Task: estimate the DFT-r2SCAN result for θ-CuAl2 with Cl substituted on Al sites at the (112)[1-10] symmetric tilt grain boundary (Al substitutional site, 0.8 Å off the boundary plane, 1 solute/0.83 nm²) (remark: not checked against measurements; the solute relaxes over 1 Å off that site).
Answer: segregation energy from a substitutional site in bulk CuAl2 (negative if bound) -0.80 eV